Calculated properties

Compound & Case & Functional & Remark & ΔE$_{B}$(Zn 2p) with respect to the pristine-film Zn average [eV] \\
\hline
amorphous indium-zinc oxide (1:5 In:Zn) & Zn atom (neighbours O at 1.92, 1.94 and 2.14 Å; H at 1.62 Å; nearest metal Zn at 2.66 Å; 1.62 Å from the defect) at interstitial H (charge -1; as H on metal; nearest metals Zn at 1.6 Å, Zn at 1.9 Å, Zn at 2.1 Å, Zn at 3.0 Å and Zn at 3.1 Å) & LAK ΔSCF on r2SCAN geometries & not checked against measurements; a learned potential made the glass; usually not the lowest form at this charge; without the cell's charged background, about 0.2 eV higher per unit of positive charge & 0.18 \\
amorphous indium-zinc oxide (2:1 In:Zn) & Zn atom (neighbours O at 1.93, 1.99, 1.99 and 2.06 Å; nearest metal Zn at 2.92 Å; 2.44 Å from the defect) at interstitial H (charge +1; as a hydroxyl; nearest metals Zn at 2.4 Å, Zn at 2.6 Å, In at 2.7 Å, In at 2.9 Å and In at 2.9 Å) & HSE06 ΔSCF on r2SCAN geometries & not checked against measurements; a learned potential made the glass; without the cell's charged background, about 0.2 eV higher per unit of positive charge & 0.78 \\